According to r²SCAN, tetragonal Rh4MgLa2P3 [No. 115] has a real part ε1 of the complex permittivity for 633 nm light of 6.2 and an Im(ε) at 633 nm of 15. According to r²SCAN, tetragonal Rh2HfY [No. 123] has a ħω_p of 5.18 eV, a √⟨v_F²⟩ of 5.42 ×10⁵ m/s, a ρ0 × λ of 10.5 ×10⁻¹⁶ Ω m², a lowest free-carrier plasma energy of 4.88 eV, a maximum plasma frequency of 5.75 eV and a resistivity × MFP along the best axis of 9.36 ×10⁻¹⁶ Ω m². According to r²SCAN, tetragonal Ir5NiLa8 [No. 82] has a minimum lanthanum–iridium bond distance d_min of 2.85 Å and a minimum lanthanum–nickel bond distance d_min of 2.87 Å. At the r²SCAN level, HfZn2Ge2 [Cmcm] shows a reflectance at a wavelength of 450 nm of 60 %, a reflectance at a wavelength of 550 nm of 60 %, a reflectance at a wavelength of 633 nm of 59 % and a reflectance at a wavelength of 650 nm of 59 %. At the r²SCAN level, hexagonal InZn2Sr3Ba3 [No. 189] shows a cell volume per atom of 41.1 A^3/atom. According to r2SCAN+rVV10, monoclinic MgPbRb2Br6 [No. 14] has a Vzz at the Rb nucleus of -1.47 ×10²¹ V/m², a ηQ(Rb) of 0.54, a Rb quadrupolar coupling magnitude of 4.74 MHz, a max. NQR freq. (Rb) of 2.48 MHz, a Vzz at the Pb nucleus of 1.92 ×10²¹ V/m² and a ηQ(Pb) of 0.89. At the r2SCAN+rVV10 level, trigonal VAt2 [No. 164] shows a cell volume per atom of 34.9 A^3/atom. According to r²SCAN, Pt4Cu7Au [P-3m1] has a L* (CIELAB colour) of 85, an a* of 1, a b* value of 6 and a metric chroma C*ab of 6. According to r²SCAN, CuZn2WO6 [P1] has an energy offset ΔE to the next same-spin valence band of 0.26 eV. According to r²SCAN, LaYPdCu [F-43m] has an interband ε2 at 0.5 eV of 92, an interband ε2 at 0.75 eV of 28, an interband ε2 at 1 eV of 17, an interband ε2 at 1.25 eV of 12, an interband ε2 at 1.5 eV of 7.6 and an interband ε2 at 2 eV of 12. When InN (F-43m) is measured, the band gap is 0.61 eV (zincblende, direct). According to HSE06, InN [F-43m] has a calculated band-gap energy of 0.47 eV. At the r²SCAN level, cubic Ni2CuTe4 [No. 227] shows a minimum copper–tellurium bond distance d_min of 2.54 Å and a minimum nickel–tellurium bond distance d_min of 2.59 Å. According to r²SCAN, cubic Al16Ir7Ti6 [No. 225] has a ħω_p of 2.48 eV, a √⟨v_F²⟩ of 2.49 ×10⁵ m/s and a ρ0 × λ of 21.5 ×10⁻¹⁶ Ω m². At the r²SCAN level, tetragonal Pt2RhW [No. 119] shows an average volume of tungsten atoms by Bader partitioning of 12.9 Å³, an average volume of rhodium atoms by Bader partitioning of 14.1 Å³ and an average volume of platinum atoms by Bader partitioning of 16.2 Å³. According to r²SCAN, rhombohedral Pt2PdNi [No. 160] has a formation energy of -0.11 eV/atom. At the r2SCAN+U level, FeIn2SnO6 [P1] shows a hole mass mh at 26 degrees from [01−1] of 30 mₑ.